O interstitial in 3:2:1 (In:Ga:Zn) amorphous In-Ga-Zn oxide by HSE06 (relaxed in HSE06) (remark: a learned potential made the glass; not checked against measurements, and a related check on crystals missed) -> SD of the effective U over sites 0.37 eV